{"formula": "zinc-blende SiGe", "sg": "F4̄3m", "case": "point defect Cuᵢ, ordered alloy, total magnetic moment 0 μB for q = +1 and 1 μB for q = 0", "xc": "r²SCAN", "offset ΔQ of the potential energy curve minima for charge states +1 and 0 [amu^½ Å]": 0.42, "maximum atomic displacement between charge states +1 and 0 [Å]": 0.02}
{"formula": "α-cristobalite SiO2(101) with 4.9 single silanols per nm²", "case": "band of the skeletal bend at C bonded to Mo and O (mixed with the skeletal bend at Mo bonded to five C and O; the highest in wavenumber of 4 such; one mode per cell) at the reacting site after the step Mo(CO)6 → Mo(CO)5* + CO, 1.6 nm² cell", "xc": "r2SCAN+rVV10", "remark": "such values missed their lab check in r2SCAN+rVV10; the product may have lower forms", "band position (harmonic approximation) [cm⁻¹]": 610, "harmonic frequency ω of the deuterated analog (D for H) [cm⁻¹]": 610}
{"formula": "amorphous indium gallium zinc oxide with an atomic ratio of In:Ga:Zn = 2:1:1", "case": "O atom (bonded to 1 In and 2 Ga; 3.84 Å from the defect) at interstitial H (charge +1; as a hydroxyl; nearest metals Ga at 2.3 Å, In at 2.6 Å, In at 2.8 Å, Ga at 3.1 Å and In at 3.2 Å)", "xc": "HSE06 on r2SCAN geometries", "remark": "such values missed their lab check; a learned potential made the glass; includes a lasting rearrangement of the glass", "nuclear quadrupole coupling constant C_Q of ¹⁷O [MHz]": 6.27}
{"formula": "single bismuth adatom on a bare GaN(101̄0) surface", "xc": "transition-state theory on r2SCAN+rVV10", "remark": "this method missed its lab check on barriers; the search for paths was incomplete; a saddle lies slightly off the traced path; assumes that the spin changes freely along the path", "rate constant k_hop(25 °C) per path, easiest direction [s⁻¹]": 0.043, "rate constant k_hop(100 °C) per path, easiest direction [s⁻¹]": 23, "rate constant k_hop(250 °C) per path, easiest direction [s⁻¹]": 31000, "rate constant k_hop(400 °C) per path, easiest direction [s⁻¹]": 1.7e+06}
{"formula": "single Ne atom on a pristine freestanding hexagonal SiO₂ bilayer", "case": "in the potential well within the aperture", "xc": "r2SCAN+rVV10", "pore dilation, mean in-plane movement of the nearest O atoms away from the guest [Å]": 0.01, "pore dilation, mean in-plane movement of the nearest Si atoms away from the guest [Å]": 0.00}
{"formula": "sinoite (Si₂N₂O)", "case": "Al_Si–B_Si center, charge -1, spin 1/2, about C1 symmetry, nucleus: Si with 1 O at 1.62 Å and 3 N at 1.70 to 1.77 Å, 1.77 Å from the atom with the most spin", "xc": "r2SCAN on HSE06 geometries", "Voronoi spin population of the atom [electrons]": 0.001}
{"formula": "TiB₂", "sg": "P6/mmm", "case": "interstitial platinum diffusion", "xc": "optB86b-vdW on r2SCAN geometries", "remark": "not checked against measurements", "activation energy for migration within the (001) plane [eV]": 2.24, "activation energy for migration in three dimensions [eV]": 3.12, "true interstitial energy above the ground-state configuration on a host lattice site [eV]": 1.79, "activation energy for migration as a true interstitial, with no stop on a host atom's site [eV]": 0.45}
{"formula": "W(110)/amorphous HfO₂/W(110) with an excess of 6.2 O atoms nm⁻²", "case": "O atom (bonded to 2 W at 2.14 to 2.15 Å and 2 Hf at 2.26 to 2.40 Å; 3.1 Å from the defect's centre; 1.5 Å into the amorphous HfO2 from the electrode's outer plane) at N on O's site (1.3 Å outside the electrode's outer plane) in a stack", "xc": "r2SCAN ΔSCF", "remark": "atoms' shifts narrowly missed their lab check; one small model of the interface; the stack has a lower, rebuilt form; the shift's zero is unsure by a few tenths of an eV", "O 1s core-level shift relative to the mean binding energy 3 to 5.5 Å from the metal in defect-free amorphous HfO₂ [eV]": -0.31}
{"formula": "a Si dangling bond (backed by three C) with added OH near the interface of Al2O3 on 4H-SiC(0001)", "case": "0.9 Å into the 4H-SiC from interface 1, the Si face, (0001), of 4H-SiC against Al2O3", "xc": "r²SCAN", "remark": "one site in one model; the site was built around H, so may be tight; a lower structure may be missing; the passivant also bonds to other atoms; its depth differs with its charge; not checked against measurements", "passivation reaction energy (negative if exothermic) exchanging atoms with O2 molecules and H2 molecules (Fermi level at mid-gap of 4H-SiC) [eV]": -4.64, "passivation reaction energy (negative if exothermic) from H₂O, releasing 1/2 H₂, Fermi level at mid-gap of 4H-SiC [eV]": -2.15}
{"formula": "2H-MoS₂", "sg": "P6₃/mmc", "case": "Cl_S–O_S center, 2H polytype, at the measured lattice, charge +1, C3v symmetry, local vibrational mode: the 3rd highest of 3, mostly of atoms other than the defect's O, in a phonon gap", "xc": "GGA-PBEsol", "remark": "its lab check passed, but had no case like this", "harmonic wavenumber ν̃ [cm⁻¹]": 242}
{"formula": "surface reaction Si₂H₆_ad → SiH₃SiH₂_ad + H_ad on Si-terminated WSi₂(112) (tetragonal phase) in the presence of 16.9 coadsorbed F per nm²", "case": "slab area 1.24 × 10⁻¹⁴ cm² per cell", "xc": "harmonic transition-state theory on rev-vdW-DF2", "remark": "this method missed its lab check on clean surfaces' barriers; the layer has a lower arrangement that the search missed; the surface itself rearranges; counts from the reactant's rearranged layer; the top may be too high, as its layer is in a higher form than the reactant's; may include a further rebuilding of the surface", "log10 of the reactive sticking coefficient at 300 °C, neglecting site blocking by the layer": -14.8}
{"formula": "fluorinated α-Al₂O₃(0001) with 15.3×10¹⁴ F/cm²", "case": "ligand transfer F* + SiCl(CH3)3 → Cl* + SiF(CH3)3, which hands Cl to a top Al atom (originally bonded to 3 O and 3 F), periodic surface cell, 1.37 nm² in area", "xc": "transition-state theory on ωB97M-V//r2SCAN+rVV10", "remark": "r2SCAN+rVV10 missed its lab check on barriers; a lower path may exist; a surface atom is also pulled from its site", "log10 k_ads→TS (s⁻¹) at 150 °C, adsorbed state as reactant": -18.4, "log10 k_ads→TS (s⁻¹) at 250 °C, adsorbed state as reactant": -12.2, "log10 k_ads→TS (s⁻¹) at 350 °C, adsorbed state as reactant": -8.1}
{"formula": "fluorinated wurtzite ZnO(10-10), with 11.9 F per nm²", "case": "C atom (bonded to 3 H and O) of intact adsorbed MeOH, coverage 0.75 per nm²", "xc": "PBEsol ΔSCF on r2SCAN+rVV10 geometries", "remark": "its lab check passed, but had no case like this; the surface is metastable, as it has a lower form", "EB(C 1s) (adsorbate-free surface E_vac = 0, calibrated to one experimental line) [eV]": 292.34}
{"formula": "AlN", "case": "Hf_Al–v_Al center, charge 0, spin 1, about Cs symmetry, nucleus: N with 3 Al at 1.87 to 1.89 Å, with the most spin, mean of 2 alike", "xc": "HSE", "site-projected net spin of p character (PAW sphere) [electrons]": 0.524}
{"formula": "Zn(N(CH₃)₂)(C₂H₅)* → Zn(C₂H₅)* + N(CH₃)₂* on the W(110) surface", "xc": "optB88-vdW//rev-vdW-DF2", "remark": "the same calculation in rev-vdW-DF2 missed its lab check; no saddle, as the path falls straight to the products", "forward barrier on the proposed reaction coordinate, measured from the adsorbed reactant [eV]": 0.03}
{"formula": "the gas-phase dissociation LaH(OiPr)2 → LaH(OiPr) + OiPr", "xc": "PBE0-D3(BJ)//ωB97X-D3(BJ)", "remark": "not checked against measurements", "ΔE_diss(0 K) [eV]": 4.65}
{"formula": "InAl₃P₄", "sg": "P4̄3m", "case": "point defect Zr_Al, atomically ordered alloy, each species in equilibrium with its pure elemental phase", "xc": "r2SCAN with HSE06 band edges", "remark": "not checked against measurements", "formation energy (EF = Eg/2) [eV]": 0.46, "thermodynamically stable charge state at EF = E_VBM + Eg/2 [e]": 1}
{"formula": "Ta", "sg": "P4₂/mnm", "case": "point defect Cᵢ, p(CH₄) = p(H₂) = 1 bar, assuming no compound formation", "xc": "r2SCAN+rVV10 on rescaled r2SCAN geometries", "remark": "the same calculation in r2SCAN missed its lab check on heats of solution; beyond the dilute limit, so only a formal value", "log10 of the equilibrium concentration of dissolved C in atoms per host atom at 100 °C": 5.4, "log10 of the equilibrium concentration of dissolved C in atoms per host atom at 400 °C": 5.2, "log10 of the equilibrium concentration of dissolved C in atoms per host atom at 800 °C": 5.3}
{"formula": "MoP", "sg": "P6̄m2", "case": "substrate-free layer, 3.02 nm thick, parallel to the (0001) plane, thickness 19 atomic layers, two Mo-terminated surfaces, plus an ordered top-side F adlayer, areal density 5.5 at./nm²", "xc": "r²SCAN", "remark": "not checked against measurements", "energy of adsorption per fluorine atom from 1/2 F₂, negative when bound, neglecting zero-point vibrations [eV]": -4.25}
{"formula": "initially clean Mo(110) surface with S at a coverage of 10.7 × 10¹⁴ cm⁻²", "case": "recoil ejection of S from the surface, S recoil perpendicular to and away from the surface, outermost site, 3 S–Mo surface bonds, cell area 0.84 nm², 0 K", "xc": "RPBE on r2SCAN geometries", "remark": "the same calculation in r2SCAN missed its lab check on differences between elements' cohesive energies", "energy cost of removing a neutral sulfur atom with all atomic positions fixed [eV]": 4.65}
{"formula": "Co(tmeda)Cl2 adsorbed on Co/Si-terminated CoSi(100) precovered with 10.2 H per nm²", "case": "1.56 nm² cell, tmeda: tetramethylethylenediamine", "xc": "r2SCAN+rVV10//rev-vdW-DF2", "remark": "the same calculation in rev-vdW-DF2 missed its lab check on clean surfaces; the slab's lower magnetic state isn't used", "E_ads (negative if bound) [eV]": -0.81}
{"formula": "intermediate of the gas-phase ligand exchange MnCp2 + Al(CH3)3 → Mn(CH3)Cp + Al(CH3)2Cp", "case": "sextet, with both the old and the new bonds", "xc": "PW6B95-D3(BJ)//ωB97X-D3(BJ)", "remark": "not checked against measurements; a ground state's spin is unsure", "H(298 K) − ΣH(free reactants, 298 K) [kJ mol⁻¹]": -46.1}
{"formula": "beta-Si₃N₄", "case": "point defect Irᵢ, charge -2, spin 1/2, about C3h symmetry, nucleus: N with 3 Si at 1.73 to 1.79 Å, 2.57 Å from the atom with the most spin, mean of 3 alike", "xc": "HSE", "remark": "this charge is never the stable one", "isotropic hyperfine parameter A_iso of ¹⁴N [MHz]": 11.7, "nitrogen-14 anisotropic hyperfine parameter (A∥ − a)/2 [MHz]": 3.69, "¹⁴N NQCC [MHz]": -1.38, "quadrupole asymmetry parameter": 0.28, "Voronoi spin population of the atom [electrons]": 0.068, "l = 0 projected spin population in the atom's PAW sphere [electrons]": 0.005}
{"formula": "amorphous In-Ga-Zn oxide (In:Ga:Zn = 5:1:6)", "case": "In atom (with a share of the trapped electrons; neighbours O at 2.13, 2.13 and 2.22 Å; nearest metal Ga at 2.95 Å; 1.57 Å from the defect) at an O vacancy (charge 0; the missing O was bonded to 2 In and 1 Ga; nearest metals In at 1.6 Å, Ga at 1.7 Å, In at 2.4 Å, Zn at 3.3 Å and In at 3.6 Å)", "xc": "HSE06 ΔSCF on r2SCAN geometries", "remark": "not checked against measurements; a learned potential made the glass; it may ionize in a larger cell", "ΔBE(In 3d) relative to the In mean in the defect-free film [eV]": -0.59}
{"formula": "amorphous indium gallium zinc oxide with an atomic ratio of In:Ga:Zn = 2:3:1", "case": "O atom (bonded to 3 In and 1 Ga; to 2 In and 1 Ga without the defect; 3.54 Å from the defect) at an O vacancy (charge +2; the missing O was bonded to 2 In, 1 Ga and 1 Zn; nearest metals In at 2.3 Å, In at 2.6 Å, Zn at 2.7 Å, Ga at 2.7 Å and In at 3.4 Å)", "xc": "r²SCAN", "remark": "not checked against measurements; a learned potential made the glass; without the cell's charged background, about 0.2 eV higher per unit of positive charge; with the core hole its sign may differ", "initial-state O 1s core-level binding energy shift relative to the O average in the defect-free film [eV]": 0.59, "initial-state O 1s core-level binding energy shift relative to the same atom in the defect-free structure [eV]": 0.23}
{"formula": "Sc impurity in the coherent twin boundary (Σ3 [11̄0](111) symmetric tilt) of FCC Cu", "case": "substitutional at Cu site, 3.01 solute atoms/nm²", "xc": "PBEsol + Landauer transport", "remark": "the same calculation in r2SCAN missed its lab check on pure metals' clean boundaries; the solute hardly binds there; the solute's site lies off the boundary plane; may not be converged", "RA_doped − RA_clean [fΩ m²]": 0.254, "specific resistance (resistance × area) [fΩ m²]": 0.280, "⟨R⟩, average electron reflection probability [%]": 23.8, "conductance per area from the Landauer formula [×10¹⁵ S/m²]": 0.8486}
{"formula": "freestanding (111)-oriented ZrO₂ thin film 6 cation layers thick, cut from the ferroelectric orthorhombic Pca2_1 phase", "case": "polar axis c, with 1 × (OH⁻ added on the positive face and H⁺ added on the negative face), doped with 1 Ti for Zr per 46 Å² cell, dopants in the middle layers", "xc": "PBEsol on r2SCAN+rVV10 geometries", "remark": "not checked against measurements", "E_sol (from rutile TiO₂, releasing m-ZrO₂) [eV per Ti]": 0.389}
{"formula": "AlSb:Zn (F-43m, N_Zn = 5.4×10²⁰ cm⁻³, 3.12% of Al sites)", "case": "periodic impurities in the neutral charge state, lattice vectors from r2SCAN+rVV10 before doping", "xc": "r²SCAN", "remark": "not checked against measurements", "spin–orbit coupling (SOC) contribution to the depth of EF below the valence band top for the pure host with rigid bands at the same hole density [eV]": 0.132}
{"formula": "amorphous In-Zn oxide (In:Zn = 2:1)", "case": "O atom (neighbours Zn at 2.05 Å (which has 5 O), In at 2.07 Å (5 O), In at 2.20 Å (5 O), In at 2.38 Å (6 O); 3.78 Å from the defect) at an O vacancy (charge 0; the missing O was bonded to 3 In and 1 Zn; nearest metals Zn at 1.8 Å, In at 1.8 Å, In at 2.5 Å, In at 2.7 Å and Zn at 3.8 Å)", "xc": "r²SCAN", "remark": "such values missed their lab check; a learned potential made the glass", "nuclear quadrupole coupling constant C_Q of ¹⁷O [MHz]": 4.37, "η (EFG)": 0.51}
{"formula": "reaction Ru(C2H5)Cp(CO)2* + O* → Ru(cyclo[CCHCHCHCH])(C2H5)(CO)2* + OH* on Ru(10-11)", "xc": "r2SCAN+rVV10//rev-vdW-DF2", "remark": "the same calculation in rev-vdW-DF2 missed its lab check", "activation energy relative to the separately adsorbed reactants [eV]": 0.99}
{"formula": "t-HfO₂:Tm (P42/nmc) with 6.25% Tm on the cation sublattice and 1.56% charge-compensating V_O on the O sublattice", "case": "unstressed, disorder represented by a single Hf₃₀Tm₂O₆₃ quasirandom cell", "xc": "DFT-LDA", "remark": "not checked against measurements", "shortest edge length of the pseudo-cubic unit cell [Å]": 5.017, "intermediate pseudocubic lattice parameter [Å]": 5.025, "largest pseudocubic lattice parameter [Å]": 5.081}
{"formula": "an O vacancy with added F near the interface of amorphous La2O3 on amorphous SiO2", "case": "0.5 Å into the amorphous La2O3 from interface 1", "xc": "r²SCAN", "remark": "one site in one model; shallow levels aren't counted; includes a wider rearrangement of the stack", "stable charge state at the VBM of amorphous La₂O₃ [e]": 1, "stable charge state at the CBM of amorphous La₂O₃ [e]": -1}